* InGaZnO4 (amorphous, quench rate = 270 K/ps), O atom (bonded to 1 In, 1 Ga and 2 Zn; 2.74 Å from the defect) at interstitial H (charge +1; as a hydroxyl; nearest metals In at 2.4 Å, In at 2.6 Å, Zn at 2.8 Å, Zn at 2.8 Å and Ga at 2.8 Å): r2SCAN meta-GGA (remark: such values missed their lab check; a learned potential made the glass) ¹⁷O quadrupole coupling C_Q (eQV_zz/h) -2.45 MHz, quadrupolar asymmetry parameter ηQ 0.23